Simulation summary

formula & space group & system & theory & result \\
\hline
copper germanium sulphide & No. 44 & at 2.5 GPa & DFT-r2SCAN & DOS within ~0.2 eV of E$_F$ 0.051 states/eV per atom \\
In$_2$CaAs & No. 123 & - & DFT-r2SCAN & formation enthalpy -0.51 eV atom⁻¹ \\